r2SCAN predicts that BaScZn₄ in P6/mmm, No. 191 has an intensity reflection coefficient at 450 nm of 46 %, an intensity reflection coefficient at 550 nm of 46 %, an intensity reflection coefficient at 633 nm of 48 % and an intensity reflection coefficient at 650 nm of 51 %. r2SCAN+rVV10 predicts that SrRhGe in P4/nmm, No. 129 has an imaginary dielectric function ε_2 (interband only) at 0.5 eV of 20, an imaginary dielectric function ε_2 (interband only) at 0.75 eV of 21, an imaginary dielectric function ε_2 (interband only) at 1 eV of 25, an imaginary dielectric function ε_2 (interband only) at 1.25 eV of 15, an imaginary dielectric function ε_2 (interband only) at 1.5 eV of 13 and an imaginary dielectric function ε_2 (interband only) at 2 eV of 12. r2SCAN+rVV10 gives C₆H₂Cl₃I in P2₁/c, No. 14 a m_e* (3° from [001]) of 2.5 m_e, an electron effective mass along [010] of 4.9 m_e and a CB effective mass m_e* at 3° from the a* direction of 5.0 m_e. r2SCAN predicts that MnIrPd₆ in Fm3̄m, No. 225 has a magnetic moment per atom of 0.0 μ_B/atom. r2SCAN+U shifted to the HSE06 gap gives Li₂FeP₂O₇ in C2/c, No. 15 a threshold energy for direct absorption of 1 per micrometer of 5.73 eV, a calculated E_onset − E_g of 1.42 eV, a threshold energy for direct absorption of 10 per micrometer of 6.75 eV, an optical absorption coefficient for vertical transitions at a wavelength of 589 nm of 0.00 per μm and an ideal PCE at 0.5 μm absorber thickness (direct transitions only) of 0.0 %. r2SCAN+rVV10 predicts that Rb2ZrCl4F2 in C2/m has an unsigned quadrupole coupling constant (QCC) of Zr of 70.9 MHz, a Zr NQR frequency ν_NQR (highest line) of 21.3 MHz, a main component V_zz of the EFG tensor at Cl of 5.83 ×10²¹ V/m², a chlorine electric field gradient (EFG) asymmetry parameter of 0.50, an unsigned quadrupole coupling constant (QCC) of Cl of 11.5 MHz and a Cl NQR frequency ν_NQR (highest line) of 6.00 MHz. r2SCAN+rVV10 predicts that NpH2Br in R-3m has an E(VB) − E(VB−1) in the spin channel of the valence-band maximum of 0.07 eV. r2SCAN predicts that ScNbAl₂ in P4/mmm, No. 123 (remark: metallic, and in good metals electrons carry most of the heat) has a ratio of bulk to shear moduli (K/G) of 1.92, a longitudinal speed of sound of 6.52 km/s, a transverse acoustic velocity of 3.61 km/s, a mean sound velocity v_m of 4.03 km/s, a Debye temp. of 460 K and a κ_ph,min of 1.1 W/(m K). r2SCAN gives W₂Rh₃Ir₃ in Pm, No. 6 a shortest Rh–Ir bond length of 2.69 Å, a distance between nearest rhodium atoms of 2.69 Å and a shortest W–Ir bond length of 2.69 Å. r2SCAN predicts that ordered In₀.₁₂₅Ga₀.₇₅Al₀.₁₂₅ in Amm2, No. 38 has a Bader volume averaged over In sites of 22.2 Å³, a Bader volume averaged over Ga sites of 19.1 Å³ and a Bader volume averaged over Al sites of 15.2 Å³. HSE06 predicts that YRuRhSi₂ in I4̄m2, No. 119 has a calculated band gap E_g of 0.0 eV. r2SCAN predicts that La6Ru2Pd in C2/m has an average interband ε₂ between 800 and 2500 nm of 27. r2SCAN+rVV10 shifted to the HSE06 gap predicts that C₄H₄N₂O₃ in P2₁/c, No. 14 has a long-wavelength refractive index of 1.64, a high-frequency dielectric constant of 2.69, a refractive index n (λ = 589 nm) of 1.66, a long-wavelength refractive-index anisotropy of 0.210, a double refraction for 589 nm light of 0.224 and a V-number of 41. r2SCAN predicts that Pt8Zn2Ga in C2/m has a Bader volume averaged over Pt sites of 16.7 Å³, a Bader volume averaged over Zn sites of 9.9 Å³ and a Bader volume averaged over Ga sites of 10.4 Å³. r2SCAN predicts that Y₂Rh₂Si₃ in Cmcm, No. 63 has a Bader volume averaged over Y sites of 14.5 Å³, a Bader volume averaged over Rh sites of 19.3 Å³ and a Bader volume averaged over Si sites of 18.4 Å³. r2SCAN predicts that Sr3Th2UN6 in C2/m has a size of the spin moment per uranium atom with spin-orbit interaction included of 0.85 μ_B. r2SCAN gives K₂SiN₂ in Ibam, No. 72 an energy offset between the first and second valence bands of 1.26 eV. r2SCAN gives C18H22N2O10 in P-1 a r2SCAN E_g w/o SOC of 2.40 eV. HSE06 predicts that BaIrP in Cmce has a calculated band gap E_g of 0.0 eV. r2SCAN+rVV10 predicts that La4IrTeS2 in P2/m has an imaginary dielectric function ε_2 (interband only) at 0.5 eV of 29, an imaginary dielectric function ε_2 (interband only) at 0.75 eV of 18, an imaginary dielectric function ε_2 (interband only) at 1 eV of 9.1, an imaginary dielectric function ε_2 (interband only) at 1.25 eV of 6.8, an imaginary dielectric function ε_2 (interband only) at 1.5 eV of 6.0 and an imaginary dielectric function ε_2 (interband only) at 2 eV of 3.6. r2SCAN gives Y₃RuAg in C2/m, No. 12 an electronic density of states at the Fermi level N(E_F) of 0.60 per eV per atom. HSE06 gives C₂₄H₂₀I₂N₄O₁₀ in P1̄, No. 2 a calculated minimum direct energy gap of 2.22 eV, a calculated E_g (with SOC) of 2.15 eV and a calculated E_g^dir (with SOC) of 2.17 eV. r2SCAN+U+rVV10 predicts that Cs3W2OCl10 in I4/mmm has a size of the spin moment per tungsten atom with spin-orbit interaction included of 0.61 μ_B and a size of the spin moment per oxygen atom with spin-orbit interaction included of 0.17 μ_B. r2SCAN gives BaCuZnGe2 in I-4m2 an optical dielectric constant (real part, 633 nm) of 5.5 and an Im(ε) at 633 nm of 17.